crystal & case & functional & remark & BE(C 1s) relative to E_vac of the surface prior to adsorption (single-line experimental calibration) [eV] \\
\hline
non-crystalline SiO2 carrying 4.1 OH per nm² of surface & C atom (in C8H25N4Sn; bonded to 3 H and N; one of 8 alike) of reacted Sn(NMe2)4 (turned into C8H25N4Sn (with H from the slab, on O)), coverage 0.69 per nm² & PBEsol ΔSCF on r2SCAN+rVV10 geometries & its lab check passed, but had no case like this; one small patch, and a learned potential made the glass; the surface is metastable, as it has a lower form; other products may be lower & 291.18 \\